Computed values

Within r2SCAN with HSE06 band edges, an Ag_Ta center in B-tantala (space group C2/c) (remark: not converged with the cell's size; a lower state may be missing; less sure for a partly filled d or f shell; the carriers may be the host's own; a charge may not be stable; the host's gap is unsure) is found to have a transition level ε(+4/+3) measured from the VBM of 0.52 eV and a transition level ε(+4/+3) measured down from the CBM of 4.22 eV.
Within r2SCAN+rVV10, the reaction O-H* + MoO2Cl2 → O-MoO2Cl* + HCl at a full inhibitor layer of acetylacetone (enol) (bound by Hacac + OH* → C5H7O2* + H2O; 0.7 per nm²) on methylated a-SiO2 representing SiOCH, with surface densities of 2.8 nm⁻² for Si-CH3 and 1.4 nm⁻² for OH (1.45 nm² supercell) (remark: one patch of a glass that a learned potential made; the slab may have a lower form) is found to have a Bader net atomic charge of the reacting O at the saddle point of -1.41 e, a Bader net atomic charge of the reacting H at the saddle point of 0.47 e, a Bader net atomic charge of the reacting Mo at the saddle point of 2.54 e and a Bader net atomic charge of the reacting Cl at the saddle point of -0.46 e.
An O atom (bonded to 2 Ga and 1 Zn; 3.10 Å from the defect) at an O vacancy holding one H (charge -1; as H on metal; the missing O was bonded to 1 Ga and 2 Zn; nearest metals Zn at 1.8 Å, Zn at 2.1 Å, Zn at 2.7 Å, Zn at 2.7 Å and Ga at 2.9 Å) in amorphous Ga-Zn-O with Ga:Zn = 1:5 was studied in r2SCAN (remark: not checked against measurements; a learned potential made the glass; metals trap two of the electrons, and in HSE06 such forms are almost never as stable as charge +1; without the cell's charged background, about 0.2 eV higher per unit of positive charge; with the core hole its sign may differ), where its O 1s binding energy shift in the initial-state approximation, relative to the O mean in the pristine film equals -0.04 eV and its initial-state contribution to the O 1s binding energy shift, referenced to the same atom with no defect present equals -0.24 eV.
CHCHO(ads) → C2H2(ads) + O(ads) on the Mo(321) surface was studied in rev-vdW-DF2 (remark: this method missed its lab check), where its intrinsic activation energy of the surface step, from the adsorbed reactant equals 0.29 eV.
Within r2SCAN, an O atom (bonded to 1 In and 2 Ga; 3.90 Å from the defect) at interstitial H (charge -1; as H on metal; nearest metals Ga at 1.8 Å, In at 2.0 Å, Zn at 2.4 Å, In at 2.5 Å and Ga at 2.8 Å) in amorphous 3:2:1 indium-gallium-zinc oxide (remark: such values missed their lab check; a learned potential made the glass; usually not the lowest form at this charge; includes a lasting rearrangement of the glass) is found to have a nuclear quadrupole coupling constant C_Q of ¹⁷O of 3.47 MHz and an electric field gradient asymmetry parameter of 0.69.
Within r2SCAN-D4//ωB97X-D3(BJ), the gas-phase ion-pair formation e⁻ + iPrOH → (CH3)2COH⁺ + H⁻ + e⁻ (parent molecule: isopropanol) (remark: not checked against measurements) is found to have a thermodynamic threshold (T = 0 K) of 9.23 eV.
The reaction GeH3C4H9(g) → GeH2C4H9* + H* (dissociative adsorption) at two bonded surface atoms (bare Ge and bare Ge) on otherwise H-covered Ge(110) (1.36 nm² cell) was studied in rev-vdW-DF2//r2SCAN+rVV10 (remark: not checked against measurements), where its ΔE_ads before reaction (negative if bound) equals -0.52 eV and its product energy referenced to the separated reactants equals -1.50 eV.
Within HISS, a V_O filled by two H in amorphous In-Ga-Zn-O, In:Ga:Zn = 2:1:3 (EF = CBM, chemical-potential references ½O2, ½H2) (remark: a learned potential made the glass; not checked against measurements) is found to have a SD of E_form over sites (charge state +2) of 0.59 eV and a SD of E_form over sites (charge state 0) of 0.52 eV.
The reaction Ge2H6(g) → GeH3* + GeH3* (dissociative adsorption) at two top atoms that surface each other across a trough (bare Si and bare Si) on otherwise H-covered Si(110) (1.25 nm² cell) was studied in RPBE//r2SCAN+rVV10 (remark: not checked against measurements), where its ΔE_ads before reaction (negative if bound) equals 0.24 eV and its product energy referenced to the separated reactants equals -1.52 eV.
Within r2SCAN, Y on Al's site at the prismatic stacking fault on (11-20) in hexagonal AlN (aluminum nitride) (space group P63mc) (fault vector 1/2[1-101], defect charge q = 0) is found to have a Bader charge of Y at the site nearest the fault plane of 2.00 e, a dNN(Y), site closest to fault plane of 2.16 Å, a net atomic charge of Y from Bader analysis, far from the fault of 1.97 e, a shortest interatomic distance to Y at a site far from the fault of 2.16 Å and a relaxation volume far from the fault of 12.9 Å3.
V_Ti-mediated Ag_Ti diffusion in α-titanium (path: the lowest for long-range travel within one plane) was studied in r2SCAN (remark: a rival form or path lies close; the same calculation in PBEsol missed its lab check), where its lowest principal value of the migration dipole tensor, P_saddle − ⟨P_ground⟩ with the ground state averaged over its orientations (positive when it dilates the lattice) equals -4.6 eV, its ΔP2 (ΔP1 ≤ ΔP2 ≤ ΔP3), principal values of the saddle-point elastic dipole minus the orientation-averaged ground-state dipole, positive = expansive equals -1.6 eV and its highest principal value of the activation elastic dipole tensor (saddle point minus orientation-averaged ground state, positive for expansion) equals 7.1 eV.
the rock-salt MgO Σ3 (55-1)/(117)[1-10] asymmetric tilt grain boundary was studied in PBEsol (remark: from thin grains and few k-points, so it can be tenths of an eV off; the two grains' band edges are offset, which narrows the gap), where its calculated Eg equals 2.74 eV.
Within ωB97M-V//ωB97X-D3(BJ), the homogeneous gas-phase protolytic reaction between GeCl4 and HCOOH producing GeCl3OCHO and HCl is found to have an enthalpy of reaction at 298 K of 31.1 kJ mol⁻¹, a ΔrG(100 °C, 1 bar) of 33.7 kJ mol⁻¹, a ΔrG(200 °C, 1 bar) of 34.6 kJ mol⁻¹, a ΔrG(300 °C, 1 bar) of 35.3 kJ mol⁻¹ and a ΔrG(400 °C, 1 bar) of 36.0 kJ mol⁻¹.
Within r2SCAN, a free-standing 1.12 nm thick (111) film of cubic RhAl (rhodium aluminide) (space group Pm-3m) (13-layer slab, Al-terminated on both sides) is found to have a relaxed interlayer spacing d_1,2 (layers numbered from the top) of 0.850 Å, a relaxed interlayer spacing d_2,3 (layers numbered from the top) of 0.658 Å and a relaxed interlayer spacing d_3,4 (layers numbered from the top) of 1.041 Å.
Within PBEsol ΔSCF on r2SCAN+rVV10 geometries, an S atom (bonded to H and C) of gaseous benzenethiol (PhSH) (gas phase, single molecule) is found to have a S 2p3/2 BE (vs. E_vac, one-point calibration to experiment) of 169.44 eV and an EB(S 2p3/2) − EB(S 2p3/2 of S bonded to 2 H in gas-phase H2S) of -0.76 eV.
Within transition-state theory on rev-vdW-DF2//r2SCAN+rVV10, the reaction W(CO)6 → W(CO)5* + CO on non-crystalline Si3N4 with 4.3 surface NH2 and 4.3 surface NH per square nanometer (surface cell area 1.16 nm², p = 10 Pa) (remark: this method missed its lab check on sticking probabilities; its edge-sharing tetrahedra may be unusually reactive; one patch of a glass that a learned potential made; the slab has a lower form; with estimated vibrations) is found to have a log10 of the site-normalized net reaction rate in s⁻¹ at 150 °C, with competing channels neglected of -11.1, a log10 of the site-normalized net reaction rate in s⁻¹ at 250 °C, with competing channels neglected of -9.1, a log10 of the site-normalized net reaction rate in s⁻¹ at 350 °C, with competing channels neglected of -7.7 and a log10 of the site-normalized net reaction rate in s⁻¹ at 450 °C, with competing channels neglected of -6.7.
A neutral Sb atom on Si's site in clean Si(001)-2×1 covered by a two-atomic-layer Ge overlayer (2.36 nm² surface cell) was studied in RPBE//r2SCAN+rVV10 (remark: r2SCAN+rVV10 missed its lab check; may include the trapping of the dopant's carrier), where its E_seg(9→3), inter-row site, negative = favourable equals -0.47 eV, its fourth-layer segregation energy between the dimer rows, referenced to the ninth layer, negative if favourable equals -0.35 eV, its E_seg, 9th → 4th layer, under a dimer row (negative if favorable) equals -0.19 eV and its segregation energy from the ninth to the sixth atomic layer, negative if favourable equals -0.17 eV.
Within HSE06-D3(BJ)//r2SCAN+rVV10, the reaction Cu(NMe3)* + NMe3(g) → Cu(NMe3)2* at a top Cu atom (originally bonded to 4 Cl) on CuCl2(001) (1.67 nm² cell) (remark: not checked against measurements; a lower magnetic state may exist; a state may be metastable; its electronic state is in doubt) is found to have a reaction energy ΔE for taking up the ligand of -0.03 eV.
the gas-phase protolysis SiH3N(CH3)2 + HCOOH → SiH2(N(CH3)2)(OCHO) + H2 was studied in CCSD(T)//ωB97X-D3(BJ), where its enthalpy of reaction at 298 K equals -102.3 kJ mol⁻¹.
an unsupported ultrathin film of alpha-phase Al2O3 (corundum, R-3c) consisting of 6 cation layers parallel to (11-20) (indexed in a 4.8 × 4.8 × 13.0 Å basis, double-sided replacement of oxygen with NH, 2 per side per 36 Å² cell) was studied in one-shot HSE06 on r2SCAN+rVV10 orbitals and geometries (remark: not checked against measurements; sensitive to the arrangement of H; the k-mesh can miss a band edge), where its bulk-referenced electron affinity (average of the two surfaces) equals -0.68 eV.
Within B3LYP-D4/C-PCM, the aqueous cleavage of the Si-Ge bond of SiH-Ge at a corner of a ten-atom cage cut from silicon and capped with H, as on a (111) face, with Si elsewhere (a cluster model of SiGe) by OH⁻ (3 more waters included explicitly, 1 mol dm⁻³ etchant, proceeds directly with no adduct) (remark: this method missed its lab check; ωB97M-V's barriers for Ge and SiGe are far above those from measured etch rates) is found to have a free energy rise between the two structures that determine the ωB97M-V barrier (25 °C) of 65.9 kJ mol⁻¹.
Within r2SCAN + T-matrix and Boltzmann transport, a Si_Al center in B3 aluminum antimonide (charge state +1, free-carrier scattering neglected, defect concentration 1 × 10²⁰ cm⁻³) (remark: this method missed its lab check on dopants that give free carriers; the defect's scattering is probably a little low) is found to have a mean phonon scattering rate at 0.5 THz due solely to defect-induced IFC changes of 0.0040 ns⁻¹, a mean phonon scattering rate at 1 THz due solely to defect-induced IFC changes of 0.096 ns⁻¹, a mean phonon scattering rate at 1.5 THz due solely to defect-induced IFC changes of 1.8 ns⁻¹, a mean phonon scattering rate at 2 THz due solely to defect-induced IFC changes of 12 ns⁻¹ and a mean phonon scattering rate at 3 THz due solely to defect-induced IFC changes of 17 ns⁻¹.
Within r2SCAN+rVV10//rev-vdW-DF2, CH2C(C)CH2(ads) → CH2C(C)CH(ads) + H(ads) on the Ru(0001) surface (remark: not checked against measurements) is found to have a reaction energy for separately adsorbed reactants and products of 0.06 eV.
the ionizing collision of an electron with a free HN3 molecule producing NNN + H⁺ + 2e (parent molecule: hydrazoic acid) was studied in ωB97M-V//ωB97X-D3(BJ), where its thermodynamic threshold (T = 0 K) equals 17.23 eV.